Computed values

Ni impurity at the fcc Cu Σ9[1-10](111)/(-1-15) asymmetric tilt grain boundary, Cu substitutional site, 2.7 Å off the boundary plane, 1 solute/1.00 nm² | DFT (r2SCAN) (remark: this method missed its lab check) | ΔE<sub>seg</sub> (bulk Cu substitutional reference, negative = exothermic segregation): 0.01 eV
slab of GaN with Si<sub>3</sub>N<sub>4</sub>-covered polar faces, N atom (bonded to 2 Si at 1.73 to 1.76 Å and 1 Ga at 1.99 Å; 0.0 Å from the defect's centre; 1.2 Å into the amorphous Si3N4 from the interface at the Ga face (0001) of GaN) at an N dangling bond (backed by two Si and one Ga) (charge 0; spin moment 1 μB; 1.2 Å into the amorphous Si3N4 from the interface at the Ga face (0001) of GaN) in a stack | hybrid DFT (HSE06) (remark: one small model of the interface; the carrier is trapped on other atoms nearby) | ground-state IAO charge of N: -0.98 e
ordered Ge<sub>0.25</sub>Si<sub>0.75</sub> (space group P-4m2, tetragonal), Ni replacing Ge (Ni<sub>Ge</sub>), ordered alloy | DFT (r2SCAN) | nearest-neighbour distance d<sub>NN</sub> of Ni (neighbour: Si), charge +1: 2.25 Å | magnitude of the Ni displacement from its lattice site for defect charge +1: 0.07 Å
bare Mo(110), N atom (in C8H24N4Ta; bonded to 2 C and Ta) of the adsorbed product of the step Ta(NMe2)5 → Ta(NMe2)4* + NMe2*, coverage 0.89 per nm² | RPBE ΔSCF on r2SCAN+rVV10 geometries (remark: not checked against measurements; the product may have lower forms; the hole is probably overscreened in this small cell; a charge-transfer final state, so the main line may lie higher) | core-level N 1s binding-energy shift (relative to N bonded to 2 C and Ta in gaseous Ta(NMe2)5, a mean over 5 such atoms, after adding the adsorbate-free surface's work function): 0.20 eV
one Sn adatom on Si(111):F (one F on each surface Si) | rev-vdW-DF2 (remark: the same calculation in r2SCAN+rVV10 missed its lab check on barriers; a lower route may have been missed; a lower site may have been missed; the adatom is metastable, as it's lower once it enters or rearranges the surface; it may sink or react before it hops; an idealized termination) | hopping diffusion barrier E<sub>hop</sub> along the lowest-barrier direction: 0.147 eV
zinc-blende GaP (space group F-43m), N on P's site next to interstitial H, charge -1, atom: N with 4 Ga at 1.99 to 2.09 Å, part of the defect | r2SCAN ΔSCF (remark: such values missed their lab check; one k-point can split like atoms by about 0.3 eV) | N 1s XPS chemical shift vs. N on the P site (q = 0): -0.77 eV | initial-state contribution to the N 1s core-level shift relative to substitutional N on the P site in charge state 0: -0.78 eV | core-hole screening contribution to the N 1s binding-energy shift with respect to substitutional N_P with charge 0: 0.01 eV
gaseous Co(MeCp)H, name: hydrido(methylcyclopentadienyl)cobalt | binary-encounter-Bethe (BEB) theory on G0W0 levels//ωB97X-D3(BJ) (remark: not checked against measurements) | total electron ionization cross section at 70 eV: 18.0 Å² | total electron ionization cross section at 100 eV: 17.9 Å² | total electron ionization cross section at 200 eV: 14.8 Å² | total electron ionization cross section at 500 eV: 9.12 Å² | total electron ionization cross section at 1000 eV: 5.65 Å²
Int2 of In-Sb bond oxidation by Br<sub>2</sub>(aq) in In(OH)<sub>2</sub>(H<sub>2</sub>O)-SbH<sub>2</sub>, a cluster model of InSb, 3 further explicit waters, etchant at 1 mol/L, multistep oxidation; at this point: with the bond whole and no new group other than water on the metal after the oxidant has split | B3LYP-D4/C-PCM | d(In–Sb) for the bond to the leaving group: 3.133 Å
wet-etch step in which aqueous HF cleaves the Ge-H bond of SiGe (modeled as the cluster Ge(GeH<sub>3</sub>)(SiH<sub>3</sub>)<sub>2</sub>-H), 3 more waters included explicitly, 1 mol dm⁻³ etchant, proceeds directly with no adduct | PBE0-D3(BJ)/SMD//B3LYP-D4 (remark: this method missed its lab check) | Gibbs free energy of association of the separated reactants into the reactant complex at 25 °C: 29.3 kJ/mol | Gibbs free energy of activation for Ge–F bond formation, Ge–H bond cleavage and H transfer at 25 °C relative to the separated reactants: 146.2 kJ/mol | Gibbs energy ΔG of the post-reactive complex relative to the reactants at infinite separation (25 °C): 39.0 kJ/mol
wurtzite AlN (space group P63mc), Ca on Al's site next to Ga on Al's site, charge 0, spin 1/2, about C1 symmetry, nucleus: Ga with 4 N at 1.91 to 1.95 Å, part of the defect, 1.95 Å from the atom with the most spin | hybrid DFT (HSE06) | ⁶⁹Ga quadrupolar coupling constant C<sub>Q</sub>: 20.5 MHz | quadrupole asymmetry parameter: 0.42 | spin-up minus spin-down electron count in the atom's Voronoi cell: -0.008 electrons | PAW-sphere s spin population of the atom: -0.005 electrons | site-projected net spin of p character (PAW sphere): -0.011 electrons | integrated d spin density inside the atomic PAW sphere: 0.008 electrons
hydroxylated α-Al<sub>2</sub>O<sub>3</sub>(0001) surface with 15.3 bridging OH groups per nm², C atom (in C4H10AlO3; bonded to 2 H, C and Al; one of 2 alike) of the adsorbed product of the step O-AlEt2* + O3 → O-AlEt(CH2CH2-OOOH)* (earlier: AlEt3 monomer binds at O-H and loses Et as C2H6), coverage = 0.73/nm2 | HSE06 ΔSCF on r2SCAN+rVV10 geometries (remark: its lab check passed, but had no case like this; the product may have lower forms) | E<sub>B</sub>(C 1s) (adsorbate-free surface E<sub>vac</sub> = 0, calibrated to one experimental line): 287.37 eV
gas-phase formation of Ti(NH<sub>2</sub>)<sub>2</sub>Cl<sub>2</sub> and HCl from Ti(NH<sub>2</sub>)Cl<sub>3</sub> and NH<sub>3</sub> by protonolysis | ωB97M-V//ωB97X-D3(BJ) (remark: this method missed its lab check on activation energies; the saddle lies below the separated products) | enthalpy of the singlet transition state relative to the separated reactants at 298 K: 57.3 kJ/mol